First-principles data

We ran r2SCAN+rVV10 on the band of the Si-O stretch of OH bonded to Si (mixed with the bend of OH bonded to Si; the lower in wavenumber of 2 such; one mode per cell) at the reacting site after the step O-H* + Ru(EtCp)(dmpd) → O-Ru(dmpd)* + EtCpH (dmpd = 2,4-dimethylpentadienyl) on hydroxylated (101) face of α-cristobalite SiO<sub>2</sub> with 4.9 OH nm⁻² present as single silanols (1.6 nm² cell) (remark: not checked against measurements; the product may have lower forms) and found that its infrared intensity (per cell, field normal to the surface) is 100 km/mol.